Calculated properties

Crystal, Case, Functional, Remark, Result
"monoclinic ZrO2(-111) hydroxylated to 2.3 terminal OH/nm² and 2.3 bridging OH/nm², with 2.3 H2O/nm²", "reaction O-H* + Si2Cl6 → O-Si(SiCl3)Cl2* + HCl (first ligand exchange; SiCl3 = trichlorosilyl), lateral cell size 1.33 nm²", RPBE//r2SCAN+rVV10, r2SCAN+rVV10 missed its lab check on barriers; a higher saddle may lie on the way; other bonds change too; the saddle covers only a later part of the step; the saddle covers only part of the step, "E_a,rev (from adsorbed products) 0.14 eV"
α-cristobalite SiO2(101) surface with 4.9 single silanol groups/nm², "reaction O-H* + TiCp(NMe2)3 → O-Ti(C5H5)(NMe2)2* + HNMe2 (first ligand exchange), lateral cell size 1.63 nm²", RPBE//r2SCAN+rVV10, r2SCAN+rVV10 missed its lab check on barriers; a barrierless path may exist; a higher saddle may lie on the way; the saddle covers only a later part of the step; the saddle covers only part of the step, "E_a,rev (from adsorbed products) -0.13 eV"
chlorine-terminated m-HfO2(-111) with a Cl surface density of 9.2 nm⁻², "ligand transfer Cl* + CF3COOH → CF3COO* + HCl, which hands CF3COO to a top Hf atom (originally bonded to 4 O and 3 Cl), A = 1.31 nm² per surface cell", r2SCAN+rVV10, this method missed its lab check on barriers; a far lower form of the product probably exists; a lower path may exist; includes the strain of a crowded layer, "E_a,rev (from the adsorbed products) 1.09 eV"
(100) surface of Si0.5Ge0.5 in the 2×1 reconstruction with one F at each end of every dimer, "etch step (*Si)GeF3 + HF(g) → *SiH + GeF4(g) (HF breaking the last Ge-Si back bond; once the site has reacted with 2 F2), at the Ge that starts bonded to F at 1.70, F at 1.76, F at 1.76, F at 2.27 and Si at 2.37 Å, whose 2.37 Å bond breaks, 1.22 nm² cell", HSE06-D3(BJ)//r2SCAN+rVV10, r2SCAN+rVV10 missed its lab check on barriers; may include the relief of strain in an etched pit; one random arrangement of the alloy; other bonds change too, reverse barrier height measured from the adsorbed product state 2.07 eV
Si(100)-2×1 with the dangling bond of every dimer atom saturated by one H, "etch step (*Si)2(*SiH)Si• + IF5(g) → (*Si)2(*SiH)SiF + IF4(g) (the dangling bond taking F from IF5), 1.18 nm² slab model", r2SCAN+rVV10, this method missed its lab check on barriers; other bonds change too; semilocal DFT tends to lower or remove radicals' barriers, "reverse barrier height measured from the adsorbed product state 2.93 eV; overall activation energy (maximum energy rise from any state to any later state, desorption included) 1.36 eV"
AlN(10-10) surface with one NH2 on every surface Al atom and one H on every surface N atom, "etch step *Al + *NH2 + HCl(g) + H2O(g) → *Al-Cl + H2O(g) + NH3(g) (HCl turning NH2 into NH3, with H2O as the proton's relay), 0.93 nm² slab model", r2SCAN+rVV10, not checked against measurements; a higher saddle may lie on the way; the saddle covers only a later part of the step; the saddle covers only part of the step, reverse barrier height measured from the adsorbed product state 0.83 eV
amorphous Si3N4 functionalized with NH2 (4.3/nm²) and NH (4.3/nm²), "etch step (*N)SiF3 + HF(g) + HF(g) → *NH + HF(g) + SiF4(g) (HF breaking the last Si-N back bond, with a second HF as the proton's relay; once the site has reacted with 2 HF), Si center with bond distances of 1.57, 1.58 and 1.59 Å to F and 1.68 Å to N before reaction, 1.68 Å bond cleaved, 1.16 nm² simulation cell", HSE06-D3(BJ)//r2SCAN+rVV10, "r2SCAN+rVV10 missed its lab check on barriers; a barrierless path may exist; a higher saddle may lie on the way; its edge-sharing tetrahedra may be unusually reactive; one patch of a glass that a learned potential made; one site of one small amorphous model; the by-product is still bonded; the reference surface relaxed to a lower form; the saddle covers only a later part of the step; the saddle covers only part of the step; the surface is metastable, as it has a lower form", reverse barrier height measured from the adsorbed product state 0.60 eV
V_O defect in the interface region of a-La2O3 on a-HfO2, "0.5 Å into the amorphous HfO2 from interface 1, total charge +1, reaction: H in the O vacancy → the vacancy + H on a nearby anion", r2SCAN, one path at one site in one model; the end is hardly a minimum; not checked against measurements, reverse activation energy 0.00 eV; energy of the final state relative to the initial state 2.73 eV
hydroxylated β-Ga2O3(010) with 5.8 μ1-OH and 5.8 μ-OH per nm², "etch step *Ga + *OH + HI(g) → *Ga-I + H2O(g) (HI turning OH into H2O), 1.37 nm² slab model", RPBE//r2SCAN+rVV10, not checked against measurements; a barrierless path may exist; a higher saddle may lie on the way; the saddle covers only a later part of the step; the saddle covers only part of the step, reverse barrier height measured from the adsorbed product state 0.12 eV
a Si dangling bond (backed by two Si and one O) near the interface of Al2O3 on Si(001), "0.6 Å into the Si from interface 1, the upper (001) face of Si against Al2O3, total charge 0, reaction: Si-H + NH3 → Si-NH2 + H2", r2SCAN, one path at one site in one model; the bonds that change differ from those named; the products have a lower arrangement; not checked against measurements, reverse activation energy 0.53 eV; energy of the final state relative to the initial state 0.49 eV
clean InN(0001)-2×2 with In adatoms, "reaction GeH4(g) → GeH3* + H* (dissociative adsorption; GeH3 goes to the In rest atom and H to the In adatom) at an adatom and the nearest rest atom (bare In and bare In), 1.30 nm² cell", r2SCAN+rVV10, this method missed its lab check on barriers; its electronic state is in doubt; the path was followed in a higher electronic state, reverse activation energy 1.52 eV
As_2O≡Ga• defect near the interface of Al2O3 on cation-ended In0.5Ga0.5As(001), "0.5 Å into the In0.5Ga0.5As from interface 1, the upper cation-terminated (001) face of In0.5Ga0.5As against Al2O3, total charge 0, reaction: among the atoms of Ga-H + HCl, a step that breaks Cl-H and forms In-Cl, Al-O and H-H", RPBE, one path at one site in one model; a more direct path may be much lower; the H2 is bound to the site; the products have a lower arrangement; no saddle lies above both ends; not checked against measurements, reverse activation energy 0.12 eV
a C dangling bond (backed by three Si) near the interface of SiO2 on the polar faces of 4H-SiC, "0.8 Å into the 4H-SiC from interface 2, the C face, (000-1), of 4H-SiC against SiO2, total charge +1, reaction: among the atoms of C-H + H in a bond of the channel, a step that breaks C-H and Si-H and forms C-H and C-Si", HISS, one path at one site in one model; a more direct path may be much lower; the products have a lower arrangement; the same calculation in HSE06 missed its lab check, reverse activation energy 0.91 eV
clean InAs(001) β2(2×4), "reaction Si2H6(g) → SiH3* + SiH3* (dissociative adsorption; SiH3 goes to the In atom and SiH3 to the As atom) at a threefold atom at the trench's edge and the dimer atom that it bears (bare In and bare As), lateral cell area of 2.96 nm²", rev-vdW-DF2//r2SCAN+rVV10, r2SCAN+rVV10 missed its lab check on barriers; the path's product lies well above the lowest, reverse activation energy 0.79 eV
Ga DB backed by three N atoms near the interface of SiO2 with the polar faces of Al0.25Ga0.75N, "0.6 Å into the Al0.25Ga0.75N from interface 1, the metal face, (0001), of Al0.25Ga0.75N against SiO2, total charge 0, reaction: among the atoms of Ga-Cl + H2O, a step that breaks Al-Cl and forms Al-O", RPBE, one path at one site in one model; a more direct path may be much lower; may include a change elsewhere in the stack; not checked against measurements, reverse activation energy 1.70 eV
oxygen vacancy near the interface of (0001)-oriented GaN with HfO2, "0.8 Å into the amorphous HfO2 from interface 1, the Ga face, (0001), of GaN against HfO2, total charge +1, reaction: H in the O vacancy → the vacancy + H on a nearby anion", HSE06, one path at one site in one model; the products have a lower arrangement; not checked against measurements, reverse activation energy 0.71 eV; energy of the final state relative to the initial state 1.27 eV
normal Si-Si bond in the near-interface region of SiO2 on (001)-oriented Si (model 2), "1.9 Å into the Si from interface 1, total charge 0, reaction: Si-Si + NH3 → Si-NH2 + H-Si", RPBE, "one path at one site in one model; an end point may not be fully relaxed; more than one step, with one saddle converged; not checked against measurements", reverse activation energy 1.80 eV
V_O defect in the interface region of a-La2O3 on a-SiO2, "1.2 Å into the amorphous SiO2 from interface 1, total charge +1, reaction: Si-H-Si → Si-Si + H on a nearby anion", HSE06, one path at one site in one model; the products have a lower arrangement; not checked against measurements, reverse activation energy 1.92 eV; energy of the final state relative to the initial state 0.10 eV
an O vacancy near the interface of SiO2 on Si0.75Ge0.25(110) strained to Si, "0.1 Å into the Si0.75Ge0.25 from interface 1, total charge +1, reaction: Si-H-Si → Si-Si + H on a nearby anion", r2SCAN, one path at one site in one model; the products have a lower arrangement; not checked against measurements, reverse activation energy 1.48 eV; energy of the final state relative to the initial state 0.39 eV
"•Si≡(Ge,O,Si) dangling bond near the interface of the HfO2/SiO2/Si0.5Ge0.5(001) stack with the Si0.5Ge0.5 strained to Si", "0.4 Å into the Si0.5Ge0.5 from interface 4, the lower (001) face of Si0.5Ge0.5 against SiO2, total charge 0, reaction: Si-H + H′2 → Si-H′ + HH′", HSE06, one path at one site in one model; the products have a lower arrangement; this method missed its lab check, reverse activation energy 1.70 eV; energy of the final state relative to the initial state 0.62 eV
Ge-centred dangling bond with Si₂Ge back-bonds near the SiO2/Si0.5Ge0.5(001) interface with Si0.5Ge0.5 at its own relaxed lattice constant, "0.9 Å into the Si0.5Ge0.5 from interface 1, total charge 0, reaction: Ge-H → H in one of that atom's back bonds", HISS, one path at one site in one model; the products have a lower arrangement; the same calculation in HSE06 missed its lab check, reverse activation energy 0.22 eV; energy of the final state relative to the initial state 1.59 eV
Ge dangling bond backed by two Ge atoms and one Si atom near the interface of SiO2 on Si0.25Ge0.75(001) at its own lattice constant, "0.5 Å into the Si0.25Ge0.75 from interface 2, total charge 0, reaction: Ge• + NH3 → Ge-NH2 + H", HSE06, "one path at one site in one model; the bonds that change differ from those named; the released atom ends up bonded, not free; an end point may not be fully relaxed; not checked against measurements", reverse activation energy 0.46 eV
OH-terminated α-Al2O3(0001) with a bridging-OH coverage of 15.3 per nm², "reaction O-H* + VOCl3 → O-VOCl2* + HCl (first ligand exchange), lateral cell area of 1.37 nm²", rev-vdW-DF2//r2SCAN+rVV10, r2SCAN+rVV10 missed its lab check on barriers; a higher saddle may lie on the way; the saddle covers only a later part of the step; the saddle covers only part of the step, activation energy of the reverse reaction starting from the adsorbed products 0.29 eV
Ge(100) 2×1 with both atoms of every dimer bearing one Cl, "etch step (*Ge)2(*GeCl)GeCl + F(g) → (*Ge)2GeClF + *GeCl• (F• breaking the Ge-Ge dimer bond), A = 1.28 nm² per surface cell", HSE06-D3(BJ)//r2SCAN+rVV10, this method missed its lab check on barriers; a barrierless path may exist; a lower path may exist; any barrier to the etchant's arrival is left out; its electronic state is in doubt; semilocal DFT tends to lower or remove radicals' barriers; the saddle covers only a later part of the step; the saddle covers only part of the step, reverse activation energy 0.42 eV